DFT results

## tetragonal LaNiRhSi₂ (No. 119)
r2SCAN meta-GGA results
site moments (La): 0.04 μB
site moments (Ni): 0.49 μB
site moments (Rh): 0.28 μB

## monoclinic TlReF₆ (No. 12)
r2SCAN meta-GGA results
site moments (Re): 0.91 μB

## GdOs2Al2B (P4/mmm)
r2SCAN meta-GGA results
site moments (Gd): 7.04 μB

## monoclinic Fe₈Co₂Rh (No. 12)
r2SCAN meta-GGA results
site moments (Co): 1.99 μB
site moments (Rh): 0.93 μB

## tetragonal Mn₃FeAl₄ (No. 123)
r2SCAN meta-GGA results
site moments (Fe): -2.58 μB

## rhombohedral Y₆PtO₁₂ (No. 148)
r2SCAN meta-GGA results
site moments (Pt): 0.61 μB

## Rb2KPuBr6 (P21/c)
r2SCAN+rVV10 results
site moments (Pu): 4.79 μB

## tetragonal ScNpMoO₆ (No. 102)
r2SCAN+U results
site moments (Np): 1.42 μB
site moments (Mo): 1.61 μB

## TaV2Se4S2 (P3m1)
r2SCAN+rVV10 results
site moments (Ta): 0.31 μB

## cubic Ra₂CaReO₆ (No. 225)
r2SCAN meta-GGA results
site moments (Re): 0.46 μB

## tetragonal FeCo₆ (No. 139)
r2SCAN meta-GGA results
site moments (Fe): 3.00 μB

## tetragonal NiRu₄Ir₅ (No. 123)
r2SCAN meta-GGA results
site moments (Ni): 0.46 μB